{"compound": "Ni5Sb5V3", "space_group": "C2", "method": "r²SCAN", "conduction-band density-of-states effective mass [m_e]": 4.7, "effective density of states at the conduction band edge at 300 K [cm^-3]": 2.6e+20, "energy difference between the first and second conduction bands [eV]": 0.01, "mh* [m_e]": 1.5, "hole DOS effective mass [m_e]": 2.8, "NV (300 K) [cm^-3]": 1.2e+20}
{"compound": "Cl6HgRbU", "space_group": "P-31c", "method": "r2SCAN+rVV10", "conduction-band density-of-states effective mass [m_e]": 20, "effective density of states at the conduction band edge at 300 K [cm^-3]": 2.3e+21, "energy of the next same-spin conduction band above the lowest conduction band [eV]": 0.00, "mh* [m_e]": 3.6, "hole DOS effective mass [m_e]": 3.3, "NV (300 K) [cm^-3]": 1.5e+20}
{"compound": "CsO5PuSr2", "space_group": "Immm", "method": "r²SCAN", "conduction-band density-of-states effective mass [m_e]": 19, "effective density of states at the conduction band edge at 300 K [cm^-3]": 2.1e+21, "energy of the next same-spin conduction band above the lowest conduction band [eV]": 0.08, "mh* [m_e]": 3.8, "hole DOS effective mass [m_e]": 4.6, "NV (300 K) [cm^-3]": 2.4e+20}
{"compound": "Ba4GeS8Si", "space_group": "Pmc21", "method": "r2SCAN+rVV10", "conduction-band density-of-states effective mass [m_e]": 1.3, "effective density of states at the conduction band edge at 300 K [cm^-3]": 3.8e+19, "energy difference between the first and second conduction bands [eV]": 0.05, "mh* [m_e]": 1.3, "hole DOS effective mass [m_e]": 4.9, "NV (300 K) [cm^-3]": 2.8e+20}